Simulation summary

Formula  System  Functional  Remark  log10 of the uptake rate ratio of Mo(110) to Si3N4 at 550 °C
pristine Mo(110) compared with an amorphous Si3N4 surface carrying 4.3 NH2 and 4.3 NH groups per nm²  initial uptake of MoO2Cl2 after the inhibitor benzenethiol (100 Pa; a full layer wherever it stays), precursor partial pressure 10 Pa  transition-state theory on rev-vdW-DF2//r2SCAN+rVV10 (no better than guessing on published processes)  this method missed its lab check on sticking probabilities; first steps on ideal surfaces, not a film's selectivity; one patch of a glass that a learned potential made; the slab has a lower form; this approach missed its lab check on selectivity; uptake on Mo(110) may be too high  10.0